Simulation summary

Ruddlesden-Popper Sr2TiO4 [I4/mmm]
functional: a calculation of effective masses (r2SCAN on HSE06's structure, without spin-orbit coupling)
remark: or more
electron mass in the heaviest direction: 50 mₑ

La2CBr2 [R-3m]
functional: a calculation of effective masses (r2SCAN on HSE06+D3's structure, without spin-orbit coupling)
remark: or more
electron mass in the heaviest direction: 50 mₑ